Calculations on the reaction Mo((CH3)3CN)2(N(CH3)2)2* → Mo((CH3)3CN)(N(CH3)2)2* + (CH3)3CN* on Mo(321) with optB88-vdW//rev-vdW-DF2 (remark: this method puts whole depositions too far uphill) yield a reaction energy (each species adsorbed separately) of -2.00 eV.
Calculations on the gas-phase dissociative electron attachment e⁻ + GaH2Et → GaH2⁻ + C2H5 with ωB97M-V//ωB97X-D3(BJ) (remark: not checked against measurements) yield a thermochemical threshold energy at 0 K of 1.81 eV.
With r²SCAN, we obtain for an O atom (bonded to 1 In and 2 Ga; 2.57 Å from the defect) at an O vacancy holding one H (charge -1; as H on metal; the missing O was bonded to 1 In, 2 Ga and 1 Zn; nearest metals Ga at 1.8 Å, In at 2.5 Å, Ga at 2.5 Å, Zn at 2.7 Å and Zn at 2.9 Å) in low-density a-InGaZnO4 (ρ = 5.53 g/cm³) (remark: such values missed their lab check; a learned potential made the glass; it may ionize in a larger cell; metals trap two of the electrons, and in HSE06 such forms are almost never as stable as charge +1; includes a lasting rearrangement of the glass) a quadrupole coupling C_Q of ¹⁷O of 5.84 MHz and a field-gradient asymmetry η of 0.24.
Calculations on gaseous WCl5(SH) (name: pentachloro(sulfanyl)tungsten) with ωB97M-V//ωB97X-D3(BJ) yield a S 3p share of the orbital emptied by vertical ionization of 67 %, a Cl 3p share of the orbital emptied by vertical ionization of 26 %, a W 5d share of the orbital emptied by vertical ionization of 6 % and a root-mean-square radius of the orbital emptied by vertical ionization of 2.0 Å.
With transition-state theory on RPBE with PBEsol's prefactor, we obtain for a single Cu adatom on Ru(0001) with Bi in a quarter of its top layer (remark: not checked against measurements; the clean slab's structure differs between functionals; the added element's arrangement is assumed) a rate per path of hopping in the easiest direction (25 °C) of 3200 s⁻¹, a rate per path of hopping in the easiest direction (100 °C) of 220000 s⁻¹, a rate per path of hopping in the easiest direction (250 °C) of 2.7e+07 s⁻¹ and a rate per path of hopping in the easiest direction (400 °C) of 3.9e+08 s⁻¹.
Calculations on the NH2⁻ + SnF(NH2) fragmentation channel in DEA to gaseous SnF(NH2)2 with CCSD(T)//ωB97X-D3(BJ) (remark: not checked against measurements) yield a thermochemical threshold energy at 0 K of 0.38 eV.
Calculations on single Re adatom on a free-standing pristine InSe monolayer with r2SCAN+rVV10 (remark: this method missed its lab check; may not be converged) yield an energy relative to bulk Re (at the transition state for passing through) of 7.48 eV.
With transition-state theory on r2SCAN+rVV10, we obtain for the etch step (*Si)2(*SiCl)CCl + HCl(g) → (*Si)(*SiCl)CHCl + *SiCl (HCl breaking the C-Si back bond; C in place of the reacting Si atom) on Si(100)-(2×1), with one Cl on each dimer atom (1.18 nm² cell) (remark: this method missed its lab check on barriers; a higher saddle may lie on the way) a log10 of the rate of crossing the barrier in s⁻¹ (from the gas at 1 Torr, per free site, 25 °C) of -26.2, a log10 of the rate of crossing the barrier in s⁻¹ (from the gas at 1 Torr, per free site, 250 °C) of -13.8, a log10 of the rate of crossing the barrier in s⁻¹ (from the gas at 1 Torr, per free site, 600 °C) of -7.1, a log10 of the rate constant of crossing the barrier in s⁻¹ (from the adsorbed state, 25 °C) of -20.2 and a log10 of the rate constant of crossing the barrier in s⁻¹ (from the adsorbed state, 250 °C) of -6.9.
With r2SCAN-D4//ωB97X-D3(BJ), we obtain for the AlCl2⁺ + NH2 + 2e⁻ channel in electron ionization of gas-phase AlCl2(NH2) (remark: not checked against measurements) a thermochemical threshold energy at 0 K of 12.28 eV.
Calculations on trimethylamine adsorbed on bare copper(111) (slab cell with a surface area of 0.88 nm²) with r2SCAN+rVV10 yield a shortest distance from the molecule's N to the surface's Cu of 2.20 Å and a net Bader charge of the adsorbed molecule of 0.05 e.
Calculations on *SiCl2F2 → *SiCl2F + *F on Mo3Si(110) (Si-terminated) with RPBE//rev-vdW-DF2 (remark: DFT didn't follow the whole path) yield an energy of the transition state relative to the gas-phase reactant of 0.86 eV.
Calculations on aniline adsorbed on β-Si3N4(0001) surface with OH and NH densities of 6.0 and 6.0 nm⁻², respectively (1.50 nm² slab cell, gas phase at 10 Pa) with transition-state theory on ωB97M-V//r2SCAN+rVV10 (remark: not checked against measurements; the slab has a lower form) yield a log10 of the equilibrium fractional coverage by the intact molecule, ignoring reactions (250 °C) of -6.1.